Simulation summary

MgGe2ZrO5 (space group P3m1), +1.5% (0001) biaxial strain, out-of-plane dimension fixed / optB88-vdW / harmonic average of the effective mass of holes over crystal directions 4.118 m0
IF3 (space group Cmc21), strained +3% in shear between [001] and [010] / LDA / harmonic average of the effective mass of holes over crystal directions 1.409 m0
KThCuS3 (space group Cmcm) / r2SCAN+D4+SOC (remark: doubtful) / harmonic average of the effective mass of holes over crystal directions 1.135 m0
TiSiC2 (space group P-4m2) / r2SCAN / harmonic average of the effective mass of holes over crystal directions 1.237 m0
Cd2Zn4S3Te3 (space group Cm), +3% biaxial strain in the (001) plane / r2SCAN+D3(BJ)-ATM / harmonic average of the effective mass of holes over crystal directions 0.300 m0
Ba4Ti2PtO10 (space group Cmce), +3% [010] uniaxial strain, lateral dimensions fixed / PBEsol (remark: doubtful) / harmonic average of the effective mass of holes over crystal directions 2.811 m0
CdZnSSe (space group P3m1), uniaxial [0001] strain of +3.6% / PBEsol / harmonic average of the effective mass of holes over crystal directions 0.198 m0 / ΔE vs. the undeformed cell 8.542 meV/atom / applied uniaxial stress (σ > 0 for tension) 3.395 GPa
Li2ScBiS4 (space group C2/m) / LDA / harmonic average of the effective mass of holes over crystal directions 0.658 m0
InGaAl2O6 (space group Cm), +4.5% (010) biaxial strain, out-of-plane dimension fixed / PBEsol / harmonic average of the effective mass of holes over crystal directions 4.808 m0 / ΔE vs. the undeformed cell 47.37 meV/atom / mean in-plane normal stress in the tension-positive convention 14.50 GPa
Mg2Cd2Zn3S7 (space group R3m) / PBE / harmonic average of the effective mass of holes over crystal directions 0.542 m0
NaLiTaNbO6 (space group C2) / WC / harmonic average of the effective mass of holes over crystal directions 2.008 m0
ScGe2SbTe5 (space group P3m1), +1.5% biaxial strain in the (0001) plane / rev-vdW-DF2 / harmonic average of the effective mass of holes over crystal directions 0.126 m0 / ΔE vs. the undeformed cell 3.163 meV/atom / mean in-plane normal stress in the tension-positive convention 1.158 GPa
Na2GeO3 (space group Cmc21), at 10 GPa / mBJ (remark: doubtful) / harmonic average of the effective mass of holes over crystal directions 4.707 m0
cubic perovskite AlBiO3 (space group Pm-3m) / AM05 (remark: doubtful) / harmonic average of the effective mass of holes over crystal directions 1.211 m0
CdPbO2 (space group P4mm), at a pressure of 1 GPa / rev-vdW-DF2 (remark: doubtful) / harmonic average of the effective mass of holes over crystal directions 0.664 m0
InGaS3 (space group C2/m), -0.5% biaxial strain in the (001) plane / PBEsol (remark: doubtful) / harmonic average of the effective mass of holes over crystal directions 0.961 m0
Ga5P4Sb (space group I-4) / PBEsol / harmonic average of the effective mass of holes over crystal directions 0.177 m0
KSrLaWO6 (space group F-43m) / r2SCAN (remark: doubtful) / harmonic average of the effective mass of holes over crystal directions 2.136 m0
Pb2P2S7 (space group C2), uniaxial [001] strain of +0.5% / PBEsol / harmonic average of the effective mass of holes over crystal directions 1.177 m0 / ΔE vs. the undeformed cell 0.040 meV/atom / applied uniaxial stress (σ > 0 for tension) 0.117 GPa
Mg2CdZn2Se5 (space group Imm2) / PBEsol / harmonic average of the effective mass of holes over crystal directions 0.367 m0 / shear modulus (VRH average) 19.11 GPa / Hill Young's modulus E_H 51.34 GPa / ν_VRH 0.343 / longitudinal wave velocity of the polycrystalline aggregate 4.185 km/s
La3AgSiS7 (space group P63), (0001)-plane biaxial strain: -0.5% / PBE (remark: doubtful) / harmonic average of the effective mass of holes over crystal directions 1.242 m0
Pb5Zr3Ti2O15 (space group R3m), (0001)-plane biaxial strain: +1.2% / LDA (remark: doubtful) / harmonic average of the effective mass of holes over crystal directions 1.849 m0
Cd2Zn3S3Se2 (space group R3m) / WC / harmonic average of the effective mass of holes over crystal directions 0.347 m0 / shear modulus (VRH average) 20.07 GPa / Hill Young's modulus E_H 54.18 GPa / elastic modulus C11 88.25 GPa / elastic modulus C12 45.59 GPa
MgCrO4 (space group I41/amd) / RPBE / harmonic average of the effective mass of holes over crystal directions 3.709 m0
CaZrO3 (space group Cm) / vdW-DF2 (remark: doubtful) / harmonic average of the effective mass of holes over crystal directions 2.807 m0
Li3NO4 (space group Pnma) / mBJ (remark: doubtful) / harmonic average of the effective mass of holes over crystal directions 5.958 m0
PbMg2SeTe2 (space group Cm) / r2SCAN / harmonic average of the effective mass of holes over crystal directions 0.770 m0
BaSrZr2O6 (space group Imm2), at 4 GPa / LDA (remark: doubtful) / harmonic average of the effective mass of holes over crystal directions 2.381 m0
KH3F4 (space group R-3c), uniaxial [1-100] strain of +3% / PBE (remark: doubtful) / harmonic average of the effective mass of holes over crystal directions 8.422 m0
CdSeO4 (space group Cmcm) / PBE+D3 / harmonic average of the effective mass of holes over crystal directions 1.701 m0
Pb2Se2VO8Cl (space group P21), strained +2.25% in shear between [010] and [100] / r2SCAN / harmonic average of the effective mass of holes over crystal directions 3.667 m0 / ΔE vs. the undeformed cell 0.786 meV/atom / shear stress component 0.696 GPa
GaBN2 (space group R3m) / LDA (VWN) / harmonic average of the effective mass of holes over crystal directions 0.583 m0